DFT results

At the HSE06 level, an oxygen vacancy defect neighboring a calcium dopant on a zirconium site in monoclinic ZrO$_{2}$ (No. 14) (charge +1, spin 1/2, on the O site with 3 Zr at a mean 2.09 Å, about C1 symmetry, nucleus: Ca with 6 O at 2.21 to 2.33 Å, part of the defect, 2.27 Å from the atom with the most spin) (remark: this charge is never the stable one; the isotropic part lacks core polarization) shows a principal ⁴³Ca hyperfine value (smallest in size) of 0.70 MHz, a principal ⁴³Ca hyperfine value (middle in size) of 2.67 MHz and a principal ⁴³Ca hyperfine value (largest in size) of 2.76 MHz.